Relaxed structures from a DFT study of Ca on Pt's site at the coherent twin boundary on (111) in Pt (Fm-3m)

They can include metastable forms and reference structures, such as a clean host or a free molecule. Learned potentials proposed many of the starting structures, and made any amorphous part.

A guest at one site (CaPt191), relaxed in r2SCAN:
192
Lattice="8.3613 -4.8274 0 0 9.6548 0 0 0 36.4897" pbc="T T T"
Pt 5.583 -3.224 2.237
Pt 4.182 -0.807 2.247
Pt 6.969 -0.803 2.247
Pt 2.778 1.604 2.237
Pt 5.572 1.609 2.247
Pt 1.392 4.025 2.247
Pt 4.18 4.021 2.247
Pt 0 6.447 2.237
Pt 2.79 6.437 2.247
Pt 1.408 -0.813 2.269
Pt 0 1.626 2.269
Pt 6.954 4.015 2.269
Pt 6.969 -4.024 4.525
Pt 5.586 -1.612 4.522
Pt 1.392 0.804 4.525
Pt 4.173 0.795 4.522
Pt 6.964 0.816 4.522
Pt 2.775 3.216 4.522
Pt 1.397 5.644 4.522
Pt 4.189 5.623 4.522
Pt 0 8.047 4.525
Pt 2.815 -1.626 4.553
Pt 5.546 3.202 4.553
Pt 0 3.251 4.553
Pt 4.195 -2.422 6.806
Pt 6.973 -2.412 6.799
Pt 0 0 6.796
Pt 2.786 -0.005 6.799
Pt 5.574 0 6.796
Pt 1.389 2.415 6.799
Pt 4.166 2.405 6.806
Pt 6.964 2.417 6.799
Pt 0 4.845 6.806
Pt 2.787 4.827 6.796
Pt 5.575 4.822 6.799
Pt 1.397 7.245 6.799
Pt 5.571 -3.217 9.096
Pt 1.393 -0.804 9.098
Pt 4.181 -0.803 9.099
Pt 6.967 -0.805 9.099
Pt 0 1.609 9.098
Pt 2.79 1.611 9.096
Pt 5.575 1.609 9.099
Pt 1.394 4.022 9.099
Pt 4.181 4.024 9.099
Pt 6.968 4.023 9.098
Pt 0 6.433 9.096
Pt 2.786 6.436 9.099
Pt 4.179 -2.413 11.397
Pt 6.967 -2.415 11.395
Pt 0 0 11.395
Pt 2.787 0.001 11.395
Pt 5.574 0 11.397
Pt 1.394 2.413 11.395
Pt 4.182 2.414 11.397
Pt 6.969 2.414 11.395
Pt 0 4.826 11.397
Pt 2.787 4.827 11.397
Pt 5.575 4.828 11.395
Pt 1.392 7.241 11.395
Pt 6.968 -4.023 13.663
Pt 2.787 -1.609 13.664
Pt 5.575 -1.609 13.664
Pt 1.393 0.805 13.663
Pt 4.18 0.804 13.664
Pt 6.968 0.805 13.664
Pt 0 3.218 13.664
Pt 2.787 3.218 13.664
Pt 5.574 3.218 13.664
Pt 1.394 5.632 13.664
Pt 4.181 5.632 13.664
Pt 0 8.046 13.663
Pt 5.574 -3.218 15.935
Pt 1.394 -0.805 15.934
Pt 4.181 -0.805 15.935
Pt 6.968 -0.805 15.935
Pt 0 1.609 15.934
Pt 2.787 1.609 15.935
Pt 5.574 1.609 15.935
Pt 1.394 4.023 15.935
Pt 4.181 4.023 15.935
Pt 6.968 4.023 15.934
Pt 0 6.436 15.935
Pt 2.787 6.437 15.935
Pt 4.181 -2.414 18.208
Pt 6.968 -2.414 18.208
Pt 0 0 18.208
Pt 2.787 0 18.208
Pt 5.574 0 18.208
Pt 1.393 2.413 18.208
Pt 4.181 2.414 18.208
Pt 6.968 2.414 18.208
Pt 0 4.827 18.208
Pt 2.787 4.827 18.208
Pt 5.574 4.827 18.208
Pt 1.393 7.241 18.208
Pt 6.968 -4.023 20.481
Pt 2.787 -1.609 20.481
Pt 5.574 -1.609 20.48
Pt 1.394 0.805 20.481
Pt 4.181 0.805 20.48
Pt 6.968 0.805 20.48
Pt 0 3.218 20.481
Pt 2.787 3.218 20.48
Pt 5.574 3.218 20.481
Pt 1.394 5.632 20.48
Pt 4.181 5.632 20.48
Pt 0 8.046 20.481
Pt 5.574 -3.218 22.752
Pt 1.393 -0.805 22.753
Pt 4.18 -0.804 22.752
Pt 6.968 -0.805 22.752
Pt 0 1.609 22.753
Pt 2.787 1.609 22.752
Pt 5.575 1.609 22.752
Pt 1.394 4.022 22.752
Pt 4.181 4.023 22.752
Pt 6.968 4.023 22.753
Pt 0 6.437 22.752
Pt 2.787 6.437 22.752
Pt 4.182 -2.414 25.019
Pt 6.969 -2.414 25.021
Pt 0 0 25.02
Pt 2.787 -0.001 25.021
Pt 5.574 0 25.018
Pt 1.392 2.414 25.021
Pt 4.179 2.413 25.019
Pt 6.967 2.415 25.021
Pt 0 4.829 25.019
Pt 2.787 4.827 25.018
Pt 5.575 4.826 25.021
Pt 1.394 7.242 25.021
Pt 6.968 -4.023 27.318
Pt 2.79 -1.611 27.319
Pt 5.575 -1.609 27.316
Pt 1.393 0.804 27.318
Pt 4.181 0.803 27.316
Pt 6.967 0.805 27.316
Pt 0 3.221 27.319
Pt 2.786 3.219 27.316
Pt 5.571 3.217 27.319
Pt 1.394 5.633 27.316
Pt 4.181 5.631 27.316
Pt 0 8.046 27.318
Pt 4.166 -2.405 29.609
Pt 6.964 -2.417 29.616
Pt 0 0 29.62
Pt 2.786 0.005 29.616
Pt 5.574 0 29.62
Pt 1.397 2.41 29.616
Pt 4.195 2.422 29.609
Pt 6.973 2.412 29.616
Pt 0 4.81 29.609
Pt 2.787 4.827 29.62
Pt 5.575 4.832 29.616
Pt 1.389 7.24 29.616
Pt 5.546 -3.202 31.863
Pt 1.392 -0.804 31.891
Pt 4.173 -0.795 31.894
Pt 6.964 -0.816 31.894
Pt 0 1.607 31.891
Pt 2.815 1.626 31.863
Pt 5.586 1.612 31.894
Pt 1.397 4.011 31.894
Pt 4.189 4.032 31.894
Pt 6.969 4.024 31.891
Pt 0 6.404 31.863
Pt 2.775 6.439 31.894
Pt 6.954 -4.015 34.147
Pt 1.408 0.813 34.147
Pt 0 8.029 34.147
Pt 2.778 -1.604 34.179
Pt 5.572 -1.609 34.168
Pt 4.182 0.807 34.168
Pt 6.969 0.803 34.168
Pt 0 3.208 34.179
Pt 2.79 3.218 34.168
Pt 5.583 3.224 34.179
Pt 1.392 5.63 34.168
Pt 4.18 5.634 34.168
Pt 4.181 -2.414 36.453
Pt 6.957 -2.396 36.453
Ca 0 0 36.453
Pt 2.808 0 36.453
Pt 5.574 0 36.453
Pt 1.404 2.432 36.453
Pt 4.181 2.414 36.453
Pt 6.957 2.396 36.453
Pt 0 4.827 36.453
Pt 2.787 4.827 36.453
Pt 5.554 4.827 36.453
Pt 1.404 7.223 36.453
